Computed values

TlZr2AsSe2 (P-6m2)
functional: r2SCAN+rVV10
shear modulus μ: 28 GPa
modulus of elasticity in tension: 72 GPa

SrCa3P2I2 (R-3m)
functional: r2SCAN
compression modulus: 34 GPa

Zn3BeTe4 (I-42m)
functional: HSE06 with spin-orbit coupling
computed electronic band gap: 2.47 eV

GaAlO3 (P21/c), (210) slab
functional: r2SCAN
specific surface energy: 1.62 J m-2

Mg4Sb2O9 (P-3c1), carriers: electrons
functional: HSE06
effective mass m* of electrons along the axis of smallest mass from the HSE06 hybrid functional: 0.38 m0
effective mass m* of electrons along the axis of largest mass from the HSE06 hybrid functional: 0.38 m0
assured m*_DOS,e (HSE06): 0.37 m0
HSE06 conduction-band complexity factor: 1
assured HSE06 conduction-band complexity factor: 1
min[E_CB2(k) − E_CB1(k)] for k near the CBM (HSE06): 0.82 eV

LaSe2 (P21/c)
functional: HSE06
heat of formation: -1.97 eV/atom

CaB2C2 (P4/mbm), (201) slab
functional: r2SCAN
specific surface energy: 1.42 J m-2

Co3NiCu8 (P3m1)
functional: r2SCAN
remark: the magnetic order is undecided
total magnetic moment per atom: 0.51 μB per atom

Ca2ZrO4 (Pbca)
functional: r2SCAN
total magnetic moment per atom: 0.00 μB per atom

MgInAlTe4 (I-4)
functional: r2SCAN+rVV10
density ρ: 4.79 g/cm^3
energy above the convex hull of competing phases: -2 meV atom⁻¹
E_coh: 3.25 eV/atom

Ta2Co3Ga (P63/mmc), (10-11) slab
functional: r2SCAN
specific surface energy: 2.75 J m-2

SrCa2Sn2O7 (Cmc21)
functional: G0W0 with spin-orbit coupling
computed electronic band gap: 4.87 eV

SrRhGe3 (Cmmm), (131) slab
functional: r2SCAN
remark: on (131), with the saddle 0.46 eV below the gas
kinetic barrier to dissociative adsorption of H2 gas with the r2SCAN meta-GGA: 0 eV

Ti2CoAl3 (R-3m), (10-11) slab
functional: r2SCAN
specific surface energy: 1.78 J m-2

CsSc2ZrAsTe3 (R3m)
functional: r2SCAN
heat of formation: -1.32 eV/atom

Fe3Te4 (C2/m)
functional: r2SCAN
remark: the magnetic order is undecided
largest site-resolved magnetic moment: 3.08 μ_B
μ0M: 0.00 T
absolute value of the spin polarization at EF: 0.00 %
magnetic energy difference ΔE = E_other − EFM (lowest-energy other order): -84 meV per magnetic atom

AgAu2Al3O6 (C2/m)
functional: G0W0 with spin-orbit coupling
computed electronic band gap: 2.28 eV

PrSi2 (I41/amd)
functional: r2SCAN
heat of formation: -0.64 eV/atom
experiment: PrSi2 (phase not stated): formation enthalpy = -184.5 kJ/mol, or -0.6374 eV/atom

A15 Nb3Ge (Pm-3n), (210) slab
functional: r2SCAN
specific surface energy: 2.11 J m-2

Cs3Ca2Cl7 (I4/mmm)
functional: TDDFT on the F centre (PBE0, in an embedded cluster)
F-centre absorption band splitting by time-dependent density functional theory: 0.91 eV

BiAsTe3 (C2/m)
functional: r2SCAN+U+rVV10
density ρ: 6.91 g/cm^3
energy above the convex hull of competing phases: 28 meV atom⁻¹

ScGe2 (Cmcm), (010) slab
functional: r2SCAN
work function Φ: 4.89 eV

ThZr2Te (P42/n)
functional: r2SCAN
shear modulus μ: 34 GPa
modulus of elasticity in tension: 90 GPa

Y23AgAl8O48 (P1)
functional: r2SCAN
density ρ: 5.00 g/cm^3
energy above the convex hull of competing phases: 30 meV atom⁻¹
E_coh: 6.89 eV/atom